1. DyCo2RuB2 (010) surface (space group Cmmm, No. 65): learned potential, on a structure that it relaxed and DFT didn't adsorption energy of N by a learned potential, which relaxed the structure -0.97 eV
2. LaNiZn (11-21) surface (space group P-62m, No. 189): learned potential, on a structure that it relaxed and DFT didn't adsorption energy of N by a learned potential, which relaxed the structure -1.10 eV
3. orthorhombic Mo2C (111) surface: learned potential, on a structure that it relaxed and DFT didn't adsorption energy of N by a learned potential, which relaxed the structure -1.80 eV
4. La2RuPd (space group Amm2), (111) surface: learned potential, on a structure that it relaxed and DFT didn't adsorption energy of N by a learned potential, which relaxed the structure -1.25 eV
5. DyRu3B2 (10-10) surface (space group P6/mmm, No. 191): learned potential, on a structure that it relaxed and DFT didn't adsorption energy of N by a learned potential, which relaxed the structure -1.37 eV